Computed values

crystal & system & method & remark & result \\
\hline
surface-bound CH3CH2CH2 on aluminum-terminated Al3Ta(110) & - & optB88-vdW//rev-vdW-DF2 & the same calculation in rev-vdW-DF2 missed its lab check & formation energy (against CH4(g) and H2(g)) 1.46 eV \\
Ta(N(CH3)2)2(NH) adsorbed on N-terminated ε-TaN(10-11) & - & r2SCAN+rVV10//rev-vdW-DF2 & the same calculation in rev-vdW-DF2 missed its lab check & formation energy (against Ta(s), CH4(g), NH3(g) and H2(g)) -0.86 eV \\
cyclo[CCCH2CH2CH(O)CCHCH2]* on Ir(211) & - & r2SCAN+rVV10//rev-vdW-DF2 & the same calculation in rev-vdW-DF2 missed its lab check & formation energy (against H2O(g), CH4(g) and H2(g)) 7.51 eV \\
Al(N(CH3)2)(Me-amd) adsorbed on Al/Co-terminated CoAl(110) & Me-amd: N,N'-dimethylacetamidinate & r2SCAN+rVV10//rev-vdW-DF2 & the same calculation in rev-vdW-DF2 missed its lab check; the slab's lower magnetic state isn't used & formation energy (against Al(s), CH4(g), NH3(g) and H2(g)) 3.30 eV \\
CH3CH2C adsorbed on the Co (0001) facet & - & r2SCAN+rVV10//rev-vdW-DF2 & the same calculation in rev-vdW-DF2 missed its lab check & formation energy (against CH4(g) and H2(g)) 2.43 eV \\
CH3CH2CH2CH2 adsorbed on Rh(111) & - & optB88-vdW//rev-vdW-DF2 & the same calculation in rev-vdW-DF2 missed its lab check & formation energy (against CH4(g) and H2(g)) 1.91 eV \\
nitrogen incorporated in place of oxygen in an amorphous In-Zn-O network (In-to-Zn ratio of 2 to 1) & at an O site originally bonded to In at 2.11 Å, In at 2.14 Å, In at 2.16 Å, Zn at 2.39 Å, Fermi level at the conduction band minimum, against ½N2 and ½O2 & HSE06 (relaxed in HSE06) & a learned potential made the glass; not checked against measurements, and a related check on crystals missed; one site in one model & formation energy (charge +1) 5.07 eV; formation energy (charge 0) 4.84 eV; formation energy (charge -1) 4.93 eV \\
F on O's site in amorphous In-Ga-Zn oxide (In:Ga:Zn = 3:2:1) & at an O site originally bonded to Ga at 1.82 Å, Zn at 1.88 Å, In at 2.14 Å, Fermi level at the conduction band minimum, against ½F2 and ½O2 & hybrid DFT (HSE06) & a learned potential made the glass; not checked against measurements; one site in one model & formation energy (charge +1) -0.95 eV; formation energy (charge -1) 0.79 eV \\
SiCl2F adsorbed on Si-terminated tetragonal WSi2(112) & - & RPBE//rev-vdW-DF2 & the same calculation in rev-vdW-DF2 missed its lab check; some starts fell apart, so it may be short-lived & formation energy (against HF(g), SiH4(g), HCl(g) and H2(g)) -3.07 eV \\
interstitial Cl in amorphous In-Ga-Zn oxide (In:Ga:Zn = 4:1:1) & at a site where it rests at charge -1 as a chloride ion, with Cl bonded to Zn at 2.31 Å, Zn at 2.52 Å, In at 2.63 Å, Fermi level at the conduction band minimum, against ½Cl2 & HSE06 (relaxed in HSE06) & a learned potential made the glass; not checked against measurements; one site in one model; includes a lasting rearrangement of the glass & formation energy (charge -1) -0.94 eV \\
substitutional N at the O site in amorphous InGaZnO4 & at an O site originally bonded to Ga at 1.82 Å, Zn at 2.01 Å, In at 2.11 Å, Fermi level at the conduction band minimum, against ½N2 and ½O2 & HSE06 (relaxed in HSE06) & a learned potential made the glass; not checked against measurements, and a related check on crystals missed; one site in one model & formation energy (charge +1) 5.37 eV; formation energy (charge 0) 4.68 eV; formation energy (charge -1) 3.40 eV \\
cyclo[CCHCHCHCH]* on Si-terminated TaSi2(10-12) & - & optB88-vdW//rev-vdW-DF2 & the same calculation in rev-vdW-DF2 missed its lab check & formation energy (against CH4(g) and H2(g)) 5.26 eV \\
Ru(dmpd) adsorbed on Ru(0001) & dmpd: 2,4-dimethylpentadienyl & optB88-vdW//rev-vdW-DF2 & the same calculation in rev-vdW-DF2 missed its lab check & formation energy (against Ru(s), CH4(g) and H2(g)) 5.64 eV \\
interstitial H near the SiO2/GaN interfaces on both polar faces & 3.9 Å into the amorphous SiO2 from interface 2, the N face, (000-1), of GaN against SiO2, bonded to 1 O at charge +1, bonded to 1 Ga at charge -1, Fermi level at the VBM of GaN, against H2 molecules & HISS & one site in one model; probably a metastable form; not checked against measurements & formation energy (charge 0) 2.27 eV; formation energy (charge -1) 3.95 eV \\
interstitial oxygen in amorphous indium gallium zinc oxide (In:Ga:Zn = 10:1:1) & mean over sites, Fermi level at the conduction band minimum, against ½O2 & HSE06 (relaxed in HSE06) & a learned potential made the glass; not checked against measurements, and a related check on crystals missed & formation energy (charge 0) 0.91 eV; formation energy (charge -1) 0.64 eV; formation energy (charge -2) -0.31 eV \\
Ti(CH2) on the silicon-terminated (021) surface of C49-phase TiSi2 (lattice parameters a < c < b) & - & r2SCAN+rVV10//rev-vdW-DF2 & the same calculation in rev-vdW-DF2 missed its lab check & formation energy (against Ti(s), CH4(g) and H2(g)) 0.03 eV \\